r2SCAN predicts that SrAu2GaAl in P4/nmm has an energy of formation of -0.68 eV/atom. r2SCAN+rVV10 gives SrBaSb in No. 129 an energy of formation of -1.07 eV/atom. r2SCAN predicts that Mo4TaTi in No. 65 has an energy of formation of -0.17 eV/atom. r2SCAN predicts that Ga3Nb4Hf2C3 in No. 15 has an energy of formation of -0.70 eV/atom.